DFT results

* monoclinic ordered LuTe0.5Se0.25S0.25 (P2/m, No. 10): r²SCAN Debye characteristic temperature from elastic data 224.4 K
* orthorhombic BaPbRhGe2 (Fmm2, No. 42): r²SCAN Debye characteristic temperature from elastic data 235.4 K
* Mg2Pb3S3Se2 (R-3m): GGA-PBEsol Debye characteristic temperature from elastic data 255.0 K
* Na2InGaS4 (I-4): GGA-PBEsol Debye characteristic temperature from elastic data 212.2 K
* rhombohedral ordered Hf3Nb3Sn1.5Si0.5 (R-3, No. 148): MACE-MPA-0 (machine-learned potential) Debye characteristic temperature from elastic data 297.5 K
* Ca3Ag3As2P (P-62m): GGA-PBEsol Debye characteristic temperature from elastic data 336.1 K
* RuSnPb7 (P-6): MACE-MPA-0 (machine-learned potential) Debye characteristic temperature from elastic data 94.30 K
* orthorhombic MoAl2 (Cmcm, No. 63): GGA-PBEsol Debye characteristic temperature from elastic data 577.9 K